DFT results

zinc-blende GaAs [F-43m], Mo on Ga's site, charge -1, no free-carrier scattering, 1e20 defects/cm³; HSE06 (partly with r2SCAN force constants) + T-matrix and Boltzmann transport (remark: the same calculation in r2SCAN missed its lab check on dopants that give free carriers; the defect's scattering is probably a little low; the change in the bonds probably reaches beyond the atoms calculated; from a small supercell, whose images affect the defect strongly); LTC at room temperature with the defect modelled solely by changes in interatomic force constants 38.9 W m-1 K-1
isolated system of one neutral sulfur atom and one neutral arsenic atom, pair potential normalized to the Coulomb repulsion of the bare nuclei, lowest electronic state obtained; scalar-relativistic r2SCAN (remark: not checked against measurements); Coulomb screening function at an internuclear distance of 0.5 Å 0.0692; Coulomb screening function at an internuclear distance of 0.6 Å 0.0458; Coulomb screening function at an internuclear distance of 0.7 Å 0.0308; Coulomb screening function at an internuclear distance of 0.8 Å 0.0217; Coulomb screening function at an internuclear distance of 0.9 Å 0.0158; Coulomb screening function at an internuclear distance of 1 Å 0.0115
monoclinic gallia, substitutional Li impurity at the Ga site, Ga site type: 4 × O at mean 1.84 Å, spin polarization 2 μB at q = 0 and 1 μB at q = -1; HISS; generalised configuration coordinate offset ΔQ between the 0 and -1 charge states 2.45 amu^½ Å; peak atomic displacement for the 0/-1 charge-state pair 0.18 Å
elementary step CHNH* + * → HCN* + H* on tetragonal WSi2(112) with Si termination; optB88-vdW//rev-vdW-DF2 (remark: not checked against measurements; the surface itself rearranges); surface reaction energy ΔE, each adsorbate in its own cell -0.35 eV
O vacancy in the vicinity of the a-InGaZn4O7/a-HfO2 interface, 6.6 Å into the amorphous InGaZn4O7 from interface 2, total charge +1, reaction: H in the O vacancy → the vacancy + H on a nearby anion; r2SCAN (remark: one path at one site in one model; an end point may not be fully relaxed; the products have a lower arrangement; not checked against measurements); reverse barrier 0.91 eV
gaseous CuF(dmap), name: (1-dimethylamino-2-propoxo)fluorocopper; r2SCAN-D4//ωB97X-D3(BJ) (remark: not checked against measurements; a ground state's spin is unsure; the ion is at best metastable); adiabatic ionization potential 8.16 eV
freestanding (111)-oriented ZrO2 thin film 5 cation layers thick, cut from the ferroelectric orthorhombic Pca2_1 phase, c as the polar axis, 2 surface oxygen exchanged one-for-one for NH on each side per 46 Å² cell; one-shot HSE06 on r2SCAN+rVV10 orbitals and geometries (remark: not checked against measurements; sensitive to the arrangement of H; the k-mesh can miss a band edge); IE (positive polar face) 5.42 eV; ionization energy of the negative polar surface 6.83 eV; E_vac − E_CBM at the positive polar face 1.30 eV; χ (P⁻ surface) 2.71 eV; theoretical energy band gap (counting any surface states) 4.12 eV
gas-phase reaction Rh(C5Me5)(CO)2 + H2 → RhH(CO)2 + C5Me5H; PBE0-D3(BJ) (remark: not checked against measurements); 298 K reaction enthalpy 177.7 kJ/mol; ΔrS(298 K, 1 bar) 80 J/(mol K)
AlB2-type vanadium diboride; RPBE; a 3.012 Å; cell length c 3.048 Å [expt.: a = 3.006, c = 3.056 Å]
interstitial Cl in amorphous In-Zn-O with an In/Zn atomic ratio of 5/1, charge -1, as a chloride ion, with Cl bonded to In at 2.57 Å, In at 2.68 Å, In at 2.95 Å; r2SCAN (remark: a learned potential made the glass); ω_max of the defect (harmonic, host fixed) 246 1/cm; AIM charge q(Cl) of that atom -0.67 e
amorphous SiO2 film surface with an areal OH density of 4.1/nm², reaction O-H* + Mo(NtBu)2(NMe2)2 → O-Mo(NtBu)2(NMe2)* + HNMe2 (Mo(NtBu)2(NMe2)2 = bis(tert-butylimido)bis(dimethylamido)molybdenum) at a full inhibitor layer of acetic acid (bound by AcOH + OH* → C2H3O2* + H2O; 3.4 per nm²), simulation cell cross-section 1.45 nm²; rev-vdW-DF2//r2SCAN+rVV10 (remark: not checked against measurements; one patch of a glass that a learned potential made; the separated products may be too high; the slab has a lower form); ΔE_rxn (separated reactants → separated products) -0.02 eV
Cu (111), bare, reaction [CH3S]* + Hf(NMe2)4 → NMe2* + [CH3S]Hf(NMe2)3 (Hf(NMe2)4 = tetrakis(dimethylamido)hafnium) at a full inhibitor layer of methanethiol (bound by MeSH → CH3S* + ½ H2; 6.1 per nm²), surface cell area 1.48 nm², p = 10 Pa; transition-state theory on optB88-vdW//r2SCAN+rVV10 (remark: not checked against measurements; a lower path may exist; an unconfirmed saddle; with estimated vibrations); base-10 logarithm of the unimolecular rate constant from the adsorbed state in s⁻¹ at 250 °C -13.4